Simulation summary

ωB97M-V//ωB97X-D3(BJ) gives gaseous Mo(Me-amd) (name: (N,N'-dimethylacetamidinato)molybdenum) (remark: a ground state's spin is unsure) a Mo-centred 5s character of the orbital holding the additional electron in the structurally relaxed anion of 55 %, a Mo-centred 4d character of the orbital holding the additional electron in the structurally relaxed anion of 15 %, a N-centred 2p character of the orbital holding the additional electron in the structurally relaxed anion of 6 %, a share of the attached electron's orbital in the relaxed anion not accounted for by the isolated atoms' occupied shells of 20 % and a root-mean-square radius of the excess electron's orbital at the optimized anion geometry of 2.6 Å.
ωB97M-V//ωB97X-D3(BJ) predicts that gaseous Mo(CO)3(PMe3) (name: tricarbonyl(trimethylphosphine)molybdenum) has a Mo-centred 5s character of the orbital holding the additional electron in the structurally relaxed anion of 22 %, a C-centred 2p character of the orbital holding the additional electron in the structurally relaxed anion of 21 %, a Mo-centred 4d character of the orbital holding the additional electron in the structurally relaxed anion of 20 %, a C-centred 2s character of the orbital holding the additional electron in the structurally relaxed anion of 7 %, an O-centred 2p character of the orbital holding the additional electron in the structurally relaxed anion of 6 % and a P-centred 3p character of the orbital holding the additional electron in the structurally relaxed anion of 6 %.